OFR2 predicts that Ga₂AlSb₃ [I4̄m2] has a cell volume per atom of 28.6 Å^3/atom.